According to DFT (r2SCAN), Ba3CdNb2O9 [P-3m1, trigonal] has an enthalpy of formation of -3.0 eV/atom.

At the r2SCAN+U+rVV10 level, the (10-10) face of Cl7CsMo3 [P-31c, trigonal] shows a specific surface energy of 0.2 J m⁻².

At the DFT (r2SCAN) level, the (110) face of As2CaPd5 [Immm, orthorhombic] shows a specific surface energy of 1.0 J m⁻².

At the DFT (r2SCAN) level, the (21-31) face of Cu3Si2Sr [P6/mmm, hexagonal] shows a specific surface energy of 0.8 J m⁻².